First-principles data

Al2In2NP3 [Pmm2, no. 25] was studied in LDA, where its theoretical E_LUMO − E_HOMO equals 0.104 eV.
Within N12-SX, CdCu2SiSSe3 (010) [Cm, no. 8] (4.0 Å slab) is found to have an ionization potential of 5.97 eV.